DFT results

Q: What does DFT (r2SCAN) give for polar Pca2₁ ZrO₂ containing Dy on 6.25% of cation sites together with compensating O-site vacancies on 1.56% of O sites (no applied stress, random alloy modelled by one Zr₃₀Dy₂O₆₃ SQS, single-domain, axis convention: 1 the longest axis, 3 parallel to P on the fluorite-referenced branch) (remark: not checked against measurements)?
A: The elastic constant C11 is 337 GPa, the elastic constant C22 is 372 GPa, the elastic constant C33 is 370 GPa, the elastic constant C23 is 124 GPa, the elastic constant C13 is 104 GPa and the elastic constant C12 is 134 GPa.

Q: What does r²SCAN+rVV10 give for wurtzite Al0.75Sc0.25N with Zn on 8.33% of the cation sites and Zr on 8.33% of the cation sites (stress-free, one quasi-random Al28Sc12Zr4Zn4N48 cell, single domain) (remark: not checked against measurements)?
A: The elastic constant C11 is 296 GPa, the elastic constant C12 is 147 GPa, the elastic constant C13 is 133 GPa, the elastic constant C33 is 206 GPa and the elastic constant C44 is 93 GPa.

Q: What does DFT (LDA) give for polar Pca2₁ Hf₀.₅Zr₀.₅O₂ containing Y on 6.25% of cation sites together with compensating O-site vacancies on 1.56% of O sites ((001)-oriented film, ε = -2% (biaxial), one Hf₁₅Zr₁₅Y₂O₆₃ special quasirandom structure, monodomain, x1 along the long cell axis, x3 along P referenced to fluorite) (remark: not checked against measurements)?
A: The elastic constant C11 is 445 GPa, the elastic constant C22 is 396 GPa, the elastic constant C33 is 417 GPa, the elastic constant C23 is 153 GPa, the elastic constant C13 is 156 GPa and the elastic constant C12 is 211 GPa.

Q: What does hybrid DFT (HSE06) give for magnesium- and tantalum-codoped wurtzite GaN, with 33.3% and 16.7% of cation sites occupied, respectively (zero external stress, random alloy modelled by one Ga₂₄Mg₁₆Ta₈N₄₈ SQS, no domain walls) (remark: not checked against measurements)?
A: The elastic constant C11 is 262 GPa, the elastic constant C12 is 116 GPa, the elastic constant C13 is 96 GPa, the elastic constant C33 is 199 GPa and the elastic constant C44 is 77 GPa.